RaAu$_{2}$Cl$_{6}$ (space group Immm, No. 71) by r2SCAN meta-GGA (remark: without LO-TO splitting) => highest zone-center phonon frequency 333 cm⁻¹